First-principles data

With HSE06, we obtain for Al on Hf's site next to W on Hf's site in monoclinic HfO2 (space group P21/c) (charge -1, spin 1, about C1 symmetry, nucleus: Hf with 7 O at 2.03 to 2.27 Å, 3.3 Å from the atom with the most spin) a spin density integrated over the atom's Voronoi cell of 0.003 electrons and a d-orbital spin population in the atom's PAW sphere of 0.002 electrons.

Calculations on a complex of a substitutional Be impurity at the Al site and a substitutional Sc impurity at the Al site (Be_Al–Sc_Al) in AlN (charge 0, spin 1/2, about C1 symmetry, nucleus: Sc with 4 N at 2.04 to 2.08 Å, part of the defect, 3.78 Å from the atom with the most spin) with r²SCAN on HSE06 geometries yield a spin density integrated over the atom's Voronoi cell of -0.001 electrons.

With HSE06, we obtain for B on C's site next to interstitial H in 3C-SiC (space group F-43m) (3C polytype, charge +1, spin 1/2, about C2v symmetry, nucleus: Si with 1 H at 1.72 Å, 3 C at 1.84 to 1.89 Å and 1 B at 2.03 Å, 2.03 Å from the atom with the most spin, mean of 2 alike) (remark: probably depends on the cell's size) a spin density integrated over the atom's Voronoi cell of 0.001 electrons, a s-projected spin magnetization within the atom's PAW sphere of -0.002 electrons, a p-orbital spin population in the atom's PAW sphere of -0.003 electrons and a d-orbital spin population in the atom's PAW sphere of 0.004 electrons.

With r²SCAN on HSE06 geometries, we obtain for a substitutional Pd impurity at the Si site (Pd_Si) in beta-Si3N4 (charge 0, spin 1, about C1 symmetry, nucleus: Pd with 4 N at 1.88 to 2.05 Å, part of the defect and with the most spin) (remark: the ground state is unsure) a spin density integrated over the atom's Voronoi cell of 0.817 electrons.